- HfZr₂CrC₄ in C2/m, No. 12: r2SCAN meta-GGA magnetic moment 0.2 μB/atom
- Rb₂MoF₆ in P3̄m1, No. 164: r2SCAN meta-GGA magnetic moment 0.2 μB/atom
- CoInGe in P4/nmm, No. 129: WC magnetic moment 0.2 μB/atom
- MnSnGe in I4mm, spins up-down-up-down: GGA-PBEsol magnetic moment 0.0 μB/atom
- V₂CrS₄Se₂ in P3m1, No. 156, +0.75% biaxial strain in the (0001) plane: HSE06 hybrid DFT (remark: doubtful: the run may have ended in a false, metastable or unconverged electronic or spin state) magnetic moment 0.2 μB/atom
- TiNb₃S₄Se₄ in P3m1, No. 156: vdW-DF-cx magnetic moment 0.0 μB/atom
- Y₃FeInS₇ in P6₃, No. 173, on the lattice of La3FeInS7: GGA-PBEsol magnetic moment 0.3 μB/atom
- MgCu2Zn3O6 in P31m: r2SCAN meta-GGA magnetic moment 0.2 μB/atom
- LuNdO₂ in R3̄m, No. 166: GGA-PBEsol magnetic moment 1.0 μB/atom
- Fe5Co2Ni5 in C2/m: HSEsol magnetic moment 1.9 μB/atom
- TiCo₅ in F4̄3m, No. 216: mBEEF (remark: doubtful) magnetic moment 1.2 μB/atom
- VSi2 in Fm-3m: r2SCAN meta-GGA magnetic moment 0.8 μB/atom
- WCo₇ in Fm3̄m, No. 225, -1% biaxial strain in the (001) plane: DFT-LDA magnetic moment 0.8 μB/atom
- K₂MnS₂ in Ibam, No. 72: GGA-PBEsol magnetic moment 1.0 μB/atom
- CoNiCu in P4/nmm, No. 129: vdW-DF-cx magnetic moment 0.7 μB/atom
- MnCo5Sb in P4/mmm: GGA-PBEsol magnetic moment 0.0 μB/atom
- FeNi₉Cu₂ in P4/mmm, No. 123: r2SCAN meta-GGA magnetic moment 0.7 μB/atom
- Fe5Ni6Sn in C2/m: r2SCAN meta-GGA magnetic moment 1.5 μB/atom
- CrIr₂Rh in P4/mmm, No. 123: GGA-PBEsol magnetic moment 0.3 μB/atom
- MnC₁₈N₅H₁₆O₄ in P1̄, No. 2, +1.5% uniaxial strain along [001]: RS-DDH magnetic moment 0.1 μB/atom
- Mn₂Hg₅Ga in Pbam, No. 55: r2SCAN meta-GGA (remark: not the ground state) magnetic moment 0.0 μB/atom
- RbMnSb in P4/nmm, No. 129, on the lattice of RbMnBi: rev-vdW-DF2 magnetic moment 0.0 μB/atom
- FePtAl in P6₃/mmc, No. 194: GGA-PBEsol magnetic moment 0.9 μB/atom
- NiC₂N₂SeS in Cm, No. 8, spins up-up-down: PBEsol+SOC magnetic moment 0.1 μB/atom